NaBaMgGeN3 (C2/m), (11-1) slab by DFT-r2SCAN -> surface energy per unit area 0.8 J m-2
ZnB12C2 (Imma), (101) surface by DFT-r2SCAN -> surface energy per unit area 1.8 J m-2
BaAlGe (P-6m2), (10-12) slab by DFT-r2SCAN -> surface energy per unit area 0.8 J m-2
Tl2Mg2O5 (P63/mmc), (10-10) slab by DFT-r2SCAN -> surface energy per unit area 0.8 J m-2
Si2TeS3 (P2221), (121) surface by r2SCAN+rVV10 -> surface energy per unit area 0.7 J m-2
Cs2RbTaO4 (R-3), (10-10) surface by DFT-r2SCAN -> surface energy per unit area 0.2 J m-2
PbTa2O6 (Pnma), (201) slab by DFT-r2SCAN -> surface energy per unit area 0.8 J m-2
ZrNiAl2 (Cmcm), (112) surface, no spin by r2SCAN+rVV10 -> surface energy per unit area 2.1 J m-2
GdAuTi2O6 (Pmc21), (100) surface by DFT-r2SCAN -> surface energy per unit area 0.8 J m-2
MgNb2Si2 (P4/mbm), (201) slab by DFT-r2SCAN -> surface energy per unit area 2.0 J m-2
Al2GeS (I-42d), (211) surface by DFT-r2SCAN -> surface energy per unit area 0.8 J m-2
LiIn3GaP3TeS (C2), (010) surface by r2SCAN+rVV10 (remark: may be polar) -> surface energy per unit area 0.8 J m-2
C49 TiSi2 (Cmcm), (151) slab by DFT-r2SCAN -> surface energy per unit area 1.8 J m-2
LiAlO2 (Pnma), (101) slab by r2SCAN+rVV10 -> surface energy per unit area 1.3 J m-2
Ta4W3Sn (Im-3m), (211) surface by r2SCAN+rVV10 -> surface energy per unit area 3.2 J m-2
RbSnBi (I-42d), (001) slab by DFT-r2SCAN -> surface energy per unit area 0.2 J m-2